Simulation summary

When CuNb2O6 in C2/m is calculated with mBJ (remark: not the ground state), the net magnetic moment is 0.11 μB/atom.
When GeS₂ in #122 (+2% biaxial strain in the (100) plane, other dimensions held) is calculated with HSE06 hybrid DFT (remark: doubtful), the mean electron effective mass is 0.52 m_e.
We ran DFT (PBEsol) on Ca5B3O9F in Cm and found that its onset of strong absorption (10 per μm) is 6.179 eV, its reflectance at 589 nm is 7.987 %, its refractive index at 589 nm is 1.788, its extinction coefficient at 589 nm is 0.000, its refractive index at 193 nm is 2.408 and its extinction coefficient at 193 nm is 0.274.
We ran r²SCAN+D3(BJ) on SiH₂Br₂ in #15 (at 4 GPa) and found that its mean electron effective mass is 0.50 m_e.
When NpF4 in I41/amd is calculated with DFT (PBEsol), the volume is 15.6 Å³/atom.
We ran DFT-LDA on ZrVMo2N4 in P3m1 and found that its density of states within about 0.2 eV of the Fermi level is 0.471 states/eV per atom.
We ran TASK on Mg2SnS4 in P-3m1 and found that its mean electron effective mass is 0.54 m_e.
We ran rVV10 on Mn₂VTiS₈ in #2 (P-1 order with 67% unlike pairs) and found that its volume is 18.4 Å³/atom.
When AlN in Fm-3m (+1.5% uniaxial strain along [001], other dimensions held) is calculated with rVV10, the mean electron effective mass is 0.38 m_e.
When YSb₂O₄Cl in #123 is calculated with MACE-MPA-0 (machine-learned potential), the shear modulus (Hill average) is 38.77 GPa, the Young's modulus (Hill average) is 100.4 GPa, the elastic constant C11 is 182.3 GPa, the elastic constant C12 is 98.91 GPa, the elastic constant C13 is 36.30 GPa and the elastic constant C33 is 94.92 GPa.
We ran HISS on Zr₅Ge in #189 and found that its computed band gap is 0.00 eV.
When Ga₄Fe₅Mn in #123 is calculated with DFT (PBEsol), the formation energy is -0.11 eV/atom.
We ran DFT-LDA on Ti3S3Se2Te in P3m1 and found that its density of states within about 0.2 eV of the Fermi level is 0.348 states/eV per atom.
We ran SevenNet-0 (machine-learned potential) on Nb₂Hf₃C₃N₂ in #139 (remark: without LO-TO splitting) and found that its highest zone-center phonon frequency is 572 cm-1.
When ordered Na₂Al₀.₅Ga₀.₅F₅ in #12 (+3.6% shear strain between [100] and [010]) is calculated with HSE06 hybrid DFT, the onset of strong absorption (10 per μm) is 9.262 eV, the reflectance at 589 nm is 1.810 %, the refractive index at 589 nm is 1.311, the extinction coefficient at 589 nm is 0.000, the refractive index at 193 nm is 1.363 and the extinction coefficient at 193 nm is 0.000.
We ran HSE06+D3 on C34H44 in P-1 (at 1.5 GPa) and found that its longest distance from C to its first shell of neighbours is 1.498 Å and its change in volume is -9.128 %.